First-principles data

crystal & symmetry & functional & orientationally averaged effective hole mass (harmonic average) [m0] & highest Gamma-point phonon wavenumber of the calculated cell [cm-1] \\
\hline
AgAuZnCl4 & I-4 & DFT (r2SCAN) & 1.489 & 281.9 \\